Simulation summary

PBEsol ΔSCF on r²SCAN+rVV10 geometries predicts that a Hf atom (in C9H17HfN2; bonded to 2 N and 5 C, and to 2 O of the surface) of the adsorbed product of the step O-H* + HfCp(NMe2)3 → O-Hf(C5H5)(NMe2)2* + HNMe2 on hydroxylated monoclinic HfO2(-111), with 2.3 terminal OH and 2.3 bridging OH per nm² (coverage 0.76 per nm²) (remark: its lab check passed, but had no case like this; the product may have lower forms; less sure for a transition metal in a compound) has a binding energy offset of the hafnium 4f7/2 photoemission peak from the substrate's own peak of -0.22 eV.
HSE06 ΔSCF on r²SCAN+rVV10 geometries predicts that a Hf atom (in C10H26HfN3; bonded to 3 N, and to 2 O of the surface) of the adsorbed product of the step O-Hf(NEt2)3* → O-Hf(NHEt)(NEt2)2* + CH2=CH2 (earlier: Hf(NEt2)4 binds at O-H and loses NEt2 as HNEt2) on α-cristobalite SiO2(101) with 4.9 single silanols per nm² (coverage 0.61 per nm²) (remark: not checked against measurements; the product may have lower forms; less sure for a transition metal in a compound) has a core-level Hf 4f7/2 binding-energy shift (relative to Hf bonded to 4 N in gaseous Hf(NEt2)4) of 0.88 eV.